First-principles data

- trigonal MgCd2Te3 (space group No. 156): WC hole mass (harmonic mean over directions) 0.238 m_e
- GaVO4 (space group Cmmm): revTPSS hole mass (harmonic mean over directions) 1.755 m_e
- cubic CsCaH3 (space group No. 221), -1% biaxial strain in the (111) plane: PBEsol hole mass (harmonic mean over directions) 0.691 m_e
- inverse spinel MgGa2O4 (space group No. 74), +1.5% uniaxial strain along [001]: PBE (remark: doubtful: the differences between the cells may be largely numerical noise or rounding) hole mass (harmonic mean over directions) 0.870 m_e
- tetragonal Sr2ZrTiO6 (space group No. 123): LDA hole mass (harmonic mean over directions) 1.348 m_e
- γ-GaSe (space group R3m): PBE+D3(BJ) hole mass (harmonic mean over directions) 0.205 m_e; vs experimental value: GaSe (phase not stated): hole mass = 0.5 m_e (density-of-states, approximate value, p-type, Hall constant)
- ScSi2NbO8 (space group I-4m2), -2.4% biaxial strain in the (110) plane: r²SCAN hole mass (harmonic mean over directions) 2.361 m_e, energy relative to the unstrained cell 14.49 meV/atom, mean in-plane stress, positive in tension -9.129 GPa
- trigonal ordered MoS0.5Te1.5 (space group No. 156), -1% biaxial strain in the (0001) plane: rev-vdW-DF2 hole mass (harmonic mean over directions) 1.552 m_e, energy relative to the unstrained cell 2.845 meV/atom, mean in-plane stress, positive in tension -1.853 GPa
- monoclinic ordered Ge0.3Si0.7 (space group No. 8), +2% biaxial strain in the (100) plane: GFN1-xTB (tight binding) (remark: doubtful: the gap is so narrow that the bands may be inverted) hole mass (harmonic mean over directions) 0.239 m_e
- monoclinic Ga5AlAs6 (space group No. 8), +1% biaxial strain in the (001) plane, other dimensions held: r²SCAN hole mass (harmonic mean over directions) 0.150 m_e, energy relative to the unstrained cell 2.276 meV/atom, mean in-plane stress, positive in tension 1.682 GPa
- tetragonal KLaSn2O6 (space group No. 123): r2SCAN+rVV10 (remark: doubtful) hole mass (harmonic mean over directions) 2.067 m_e
- Na2Zn2O3 (space group P43212), +1% biaxial strain in the (100) plane: r²SCAN hole mass (harmonic mean over directions) 1.007 m_e, energy relative to the unstrained cell 0.988 meV/atom, mean in-plane stress, positive in tension 1.297 GPa
- wurtzite BP (space group No. 186), -1% biaxial strain in the (0001) plane: LDA hole mass (harmonic mean over directions) 0.377 m_e, energy relative to the unstrained cell 3.525 meV/atom, mean in-plane stress, positive in tension -5.080 GPa
- In2GaAl3P6 (space group P3m1): PBE hole mass (harmonic mean over directions) 0.319 m_e, shear modulus (Hill average) 40.03 GPa, Young's modulus (Hill average) 101.4 GPa, elastic constant C11 129.6 GPa, elastic constant C12 48.57 GPa
- rutile HfO2: PBEsol hole mass (harmonic mean over directions) 2.066 m_e
- tetragonal ordered PbSe0.75Te0.25 (space group No. 99): r²SCAN hole mass (harmonic mean over directions) 0.169 m_e
- monoclinic Cs2CdZnO3 (space group No. 7), +2% biaxial strain in the (100) plane: PBEsol hole mass (harmonic mean over directions) 1.765 m_e, energy relative to the unstrained cell 4.207 meV/atom, mean in-plane stress, positive in tension 1.989 GPa
- rhombohedral Li2TaNbO6 (space group No. 148), -1.2% uniaxial strain along [0001]: LDA hole mass (harmonic mean over directions) 1.640 m_e
- 4H-GeC (space group No. 186), +2% biaxial strain in the (0001) plane, other dimensions held: r²SCAN hole mass (harmonic mean over directions) 0.370 m_e, energy relative to the unstrained cell 14.36 meV/atom, mean in-plane stress, positive in tension 9.329 GPa
- monoclinic PbGeSi2O8 (space group No. 12): LDA hole mass (harmonic mean over directions) 1.384 m_e
- rhombohedral CuAlAsCl (space group No. 160), +2.4% biaxial strain in the (0001) plane: vdW-DF-cx (remark: doubtful) hole mass (harmonic mean over directions) 0.409 m_e
- YAlO3 (space group R3m), on the lattice of ScAlO3: PBEsol hole mass (harmonic mean over directions) 0.812 m_e
- Bi2Te3 (space group R-3m), -1% biaxial strain in the (0001) plane: PBE+D3(BJ) hole mass (harmonic mean over directions) 0.065 m_e, energy relative to the unstrained cell 1.357 meV/atom, mean in-plane stress, positive in tension -0.649 GPa; vs experimental value: unstrained Bi2Te3 (R-3m): hole mass = 0.21 m_e (300 K)
- orthorhombic InGa2PAs2 (space group No. 44), -3% biaxial strain in the (001) plane, other dimensions held: PBEsol hole mass (harmonic mean over directions) 0.111 m_e, energy relative to the unstrained cell 22.29 meV/atom, mean in-plane stress, positive in tension -5.289 GPa